Simulation summary

monoclinic MoTe2 (molybdenum(IV) telluride) (space group P2_1/m, no. 11), r2SCAN structure, axes b < a < c / r2SCAN+SOC (remark: without dispersion, so weakly bound layers or chains may lie too far apart; its Fermi surface is small, so slight doping could change this greatly) / product ρλ of resistivity and mean free path (constant mean free path, from the conductivity's mean over directions) 170 ×10⁻¹⁶ Ω m²
neutral As atom interacting with a neutral Y atom in vacuum, lowest electronic state found, spin-unrestricted / scalar-relativistic r2SCAN / net number of unpaired spins (2.2 Å apart) 0.00
reaction Ni(acac)2* → Ni(CH3C(O)CHC(CH2)O)(acac)* + H* on Ni/Si-terminated NiSi(111) precovered with 2.6 H per nm², 1.54 nm² cell, acac: acetylacetonate / r2SCAN+rVV10//rev-vdW-DF2 (remark: the same calculation in rev-vdW-DF2 missed its lab check on clean surfaces' barriers) / energy of the transition state relative to the gas-phase reactant -1.50 eV / energy of the transition state less that on the clean surface, both relative to the gas 0.87 eV
AlAs (space group F-43m), intrinsic stacking fault on (111), in a short supercell / PBEsol on r2SCAN geometries (remark: the same calculation in r2SCAN missed its lab check on alloys) / fault energy 16.6 mJ/m²
amorphous InGaZnO4 of low density (5.24 g/cm³), O atom (bonded to 1 In, 1 Ga and 1 Zn; 3.54 Å from the defect) at an O vacancy holding one H (charge -1; as H on metal; the missing O was bonded to 2 In and 2 Zn; nearest metals Zn at 2.1 Å, In at 2.2 Å, In at 2.3 Å, Zn at 2.3 Å and Ga at 3.4 Å) / LAK on r2SCAN geometries (remark: such values missed their lab check; a learned potential made the glass; it may ionize in a larger cell; metals trap two of the electrons, and in HSE06 such forms are almost never as stable as charge +1) / quadrupole coupling C_Q of ¹⁷O 5.16 MHz
Ruddlesden-Popper Sr5Ti4O13, (001) film at 0% biaxial strain, space group Ccce, the ideal Ruddlesden-Popper cell's axes a ≤ b, single domain at 0 K and fixed strain / r2SCAN+rVV10 with PBEsol's Born charges and ε∞ (remark: this method missed its lab check; functionals disagree on whether it's polar) / mean static permittivity 397 / static permittivity normal to the film 48.4 / static permittivity along a 570 / static permittivity along b 570 / static permittivity along c 48.4
single copper adatom on W(110) whose surface layer is a quarter Pt / transition-state theory on r2SCAN+rVV10 (remark: not checked against measurements; the added element's arrangement is assumed) / rate per path of hopping in the easiest direction (25 °C) 290000 s⁻¹ / rate per path of hopping in the easiest direction (100 °C) 6.6e+06 s⁻¹ / rate per path of hopping in the easiest direction (250 °C) 2.4e+08 s⁻¹ / rate per path of hopping in the easiest direction (400 °C) 1.7e+09 s⁻¹
Be-doped rock-salt MgO (5 Be replacing Mg in 16 formula units), lowest arrangement found, stress-free, space group P1 / HSE06 on r2SCAN+rVV10 geometries (remark: not checked against measurements; the rock-salt cell is probably only metastable) / calculated band gap 6.54 eV
gaseous SbHMe, name: hydrido(methyl)antimony / binary-encounter-Bethe (BEB) theory on Hartree-Fock orbitals with an ωB97M-V threshold (remark: not checked against measurements) / total electron-impact ionization cross section at 10 eV 0.441 Å² / total electron-impact ionization cross section at 12 eV 1.23 Å² / total electron-impact ionization cross section at 15 eV 2.52 Å² / total electron-impact ionization cross section at 20 eV 4.53 Å² / total electron-impact ionization cross section at 30 eV 7.00 Å² / total electron-impact ionization cross section at 50 eV 8.42 Å²
amorphous HfO2 with 6.7 OH/nm², reaction O-H* + Ti(NMe2)4 → O-Ti(NMe2)3* + HNMe2 (Ti(NMe2)4 = tetrakis(dimethylamido)titanium), 1.19 nm² cell / HSE06-D3(BJ)//r2SCAN+rVV10 (remark: not checked against measurements; one patch of a glass that a learned potential made; other bonds change too) / reaction energy (from the separated reactants to the adsorbed products) -2.58 eV / reaction energy (from the separated reactants to the separated products) -1.83 eV / desorption energy of the gaseous product 0.75 eV
P4mm PbTiO3(001) ferroelectric capacitor with RuO2-terminated SrRuO3(001) top and bottom electrodes in short circuit, 17 cation planes thick, ending in PbO, at -1% biaxial strain, cubic perovskite SrRuO3 strained to fit the film, abrupt single-domain model / r2SCAN+rVV10 (remark: not checked against measurements) / lower principal strain of the electrode to fit the film (positive if tensile) -2.0 % / higher principal strain of the electrode to fit the film (positive if tensile) -2.0 %
Ga2O3 (amorphous), Ga atom (bonded to 5 O; 2.91 Å from the defect) at an O vacancy holding one H (charge -1; as H on metal; the missing O was bonded to 3 Ga; nearest metals Ga at 1.3 Å, Ga at 1.6 Å, Ga at 2.6 Å, Ga at 3.5 Å and Ga at 3.5 Å) / HSE06 on r2SCAN geometries (remark: such values missed their lab check; a learned potential made the glass; metals trap two of the electrons, and in HSE06 such forms are almost never as stable as charge +1) / quadrupole coupling C_Q of ⁷¹Ga 20.4 MHz
the reaction Ru(cymene)(chd)* + O* → Ru(cymene)* + cyclo[CH(O)CH2CH2CHCHCH]* on Ru(10-15), chd: 1,3-cyclohexadiene, cymene: p-cymene / harmonic transition-state theory on rev-vdW-DF2 (remark: this method missed its lab check on barriers; the barrier may be far too high, as the path may not begin at the reactant's lowest pose) / log10 of the forward rate constant in s⁻¹ (200 °C, per site at unit coverages) -16.8 / log10 of the forward rate constant in s⁻¹ (300 °C, per site at unit coverages) -11.5 / log10 of the forward rate constant in s⁻¹ (400 °C, per site at unit coverages) -7.8 / log10 of the backward rate constant in s⁻¹ (300 °C, per site at unit coverages) -5.2
the gas-phase dissociative electron attachment e⁻ + SbCl2(SH) → SbCl(SH)⁻ + Cl / r2SCAN-D4//ωB97X-D3(BJ) (remark: not checked against measurements) / thermochemical threshold energy at 0 K 1.57 eV
VH2 + H⁻ channel of DEA to gaseous VH3 / ωB97M-V//ωB97X-D3(BJ) (remark: not checked against measurements) / thermochemical threshold energy at 0 K 1.44 eV
As on Ga's site near the interface of Al2O3 on As-terminated In0.5Ga0.5As(001), 8.3 Å into the In0.5Ga0.5As from interface 1, the upper As-terminated (001) face of In0.5Ga0.5As against Al2O3 / TASK (remark: one site in one model; the same calculation in HSE06 missed its lab check) / transition level above valence band of In0.5Ga0.5As (+2/+1) 0.18 eV / transition level above valence band of In0.5Ga0.5As (+1/0) 0.45 eV